one Mn atom on free-standing monolayer 1H-MoTe2 with two Te vacancies, one in each face and as close as they can be, at its deepest site by r²SCAN+rVV10 → out-of-plane distance from the center plane of the sheet 1.92 Å, q<sub>Bader</sub>(Mn) 0.52 e, Hirshfeld-partitioned spin magnetization on Mn 3.97 μ_B, net spin moment 3 μ_B, shortest Mn–Mo distance d<sub>min</sub> 2.59 Å
single-atom Rh on a suspended graphene monolayer with a 21.8° misorientation tilt grain boundary built from pentagons and heptagons, where the atom settles on the sheet by r²SCAN+rVV10 (remark: this method missed its lab check) → out-of-plane distance from the center plane of the sheet 1.81 Å
one Ar atom on free-standing graphene with a 21.8° tilt boundary of pentagons and heptagons, physisorbed configuration by r²SCAN+rVV10 → vertical distance from the central plane of the sheet 3.29 Å, lateral distance d<sub>lat</sub> to the centre of the defect 0.12 Å, q<sub>Bader</sub>(Ar) 0.00 e, distance d(Ar–C) from the guest Ar to the sheet's closest C 3.58 Å, maximum atomic displacement in the sheet 0.04 Å, total magnetic moment 0.00 μ_B
lone Sr atom on a substrate-free h-BN monolayer having a single vacancy at an B site, at the first-order saddle point of the penetration path by r²SCAN+rVV10 → out-of-plane distance from the center plane of the sheet 0.14 Å, q<sub>Bader</sub>(Sr) 1.49 e, Hirshfeld-partitioned spin magnetization on Sr 0.08 μ_B, net spin moment 1 μ_B, shortest Sr–N distance d<sub>min</sub> 2.16 Å, shortest Sr–B distance d<sub>min</sub> 2.60 Å
one Re atom on suspended single-layer h-BN with a double vacancy, at the first-order saddle point of the penetration path by r²SCAN+rVV10 → out-of-plane distance from the center plane of the sheet 0.23 Å, q<sub>Bader</sub>(Re) 1.07 e, Hirshfeld-partitioned spin magnetization on Re 2.37 μ_B, net spin moment 3 μ_B, shortest Re–N distance d<sub>min</sub> 1.96 Å, shortest Re–B distance d<sub>min</sub> 2.00 Å
one Ga atom on free-standing graphene with a Stone-Wales defect, at the transition state for passing through by r²SCAN+rVV10 → out-of-plane distance from the center plane of the sheet 1.57 Å, q<sub>Bader</sub>(Ga) 0.76 e, Hirshfeld-partitioned spin magnetization on Ga 0.16 μ_B, net spin moment 1 μ_B, shortest Ga–C distance d<sub>min</sub> 2.01 Å, energy required to deform the sheet 7.23 eV
single tungsten adatom on suspended monolayer PtSe<sub>2</sub> (1T polytype) without defects, in the ground-state configuration by r²SCAN+rVV10 → out-of-plane distance from the center plane of the sheet 0.38 Å, q<sub>Bader</sub>(W) 1.42 e, Hirshfeld-partitioned spin magnetization on W 1.07 μ_B, net spin moment 2 μ_B, shortest W–Se distance d<sub>min</sub> 2.39 Å, shortest W–Pt distance d<sub>min</sub> 2.50 Å
one antimony atom on a free-standing graphene sheet with a single carbon vacancy, at the first-order saddle point of the penetration path by r²SCAN+rVV10 → out-of-plane distance from the center plane of the sheet 0.21 Å, q<sub>Bader</sub>(Sb) 1.54 e, shortest Sb–C distance d<sub>min</sub> 1.88 Å, energy required to deform the sheet 3.82 eV